Task: estimate the r2SCAN+rVV10 result for a neutral Te vacancy (VTe) in Zr3Te2S (R32, rhombohedral) (relative to the pure elements, supercell of 24 atoms) (remark: doubtful: the reference from which the result counts may be unsound).
Answer: formation enthalpy 4.13 eV

Task: estimate the EAM (force field) result for NiCo2Fe2 (Imm2, orthorhombic).
Answer: compression modulus 150 GPa

Task: estimate the SevenNet-0 (machine-learned potential) result for a Bi substitutional on Sr (BiSr) in strontium titanate (P4/mmm, tetragonal) ((001)-oriented, in-plane biaxial strain of +1%, 1 of 6 sites doped).
Answer: ΔE_sub 5.27 eV

Q: What does PBE give for AlIn2Sc3N6(100) surface (C2/m, monoclinic) (20.3 Å thick)?
A: The mean distance to the closest neighbouring atom is 2.178 Å, the slab thickness between the outermost nuclei is 18.03 Å and the min. internuclear distance is 2.084 Å.

Task: estimate the PBE result for Sc substituting for Ta (site 1 of 4) in TaSiC2 (P3m1) (1 in 12) (remark: doubtful: the average over energy may be far from the value at the Fermi level itself, and can even change the other way).
Answer: density of electronic states g(E) within roughly 0.4 eV on either side of the Fermi level 0.227 states/eV per atom

Q: What does PBE give for ordered Mg0.5Zn0.5O(010) surface (Cmmm, orthorhombic) (7.9 Å thick)?
A: The mean distance to the closest neighbouring atom is 1.914 Å, the slab thickness between the outermost nuclei is 6.976 Å and the min. internuclear distance is 1.906 Å.

Q: What does PW91 give for a Zn substitutional on Al (ZnAl) in ordered Ga0.5Al0.5N (C222, orthorhombic) (biaxially strained by -1.5% in the (110) plane ({100} in cubic notation), substituted fraction 1/8)?
A: The theoretical maximum gap around the Fermi energy is 2.787 eV and the theoretical gap between the highest occupied and lowest unoccupied levels is 0.000 eV.

Task: estimate the PBE result for RuIr (P4/mmm).
Answer: Hill shear modulus 225.4 GPa, modulus of elasticity (Hill average) 551.8 GPa, ħω_p (directional average) 9.719 eV, basal-plane Drude plasma energy ħω_p 9.760 eV, Drude plasma energy ħω_p along the c axis 9.637 eV and mean ρ0 × λ over crystal directions 3.966 10⁻¹⁶ Ω m²